Calculated properties

Cs₃FrAt₄ in Im3̄m was studied in r2SCANh, where its enthalpy of mixing ΔH_mix from the Pm3̄m end members FrAt and CsAt equals 0.714 meV/atom.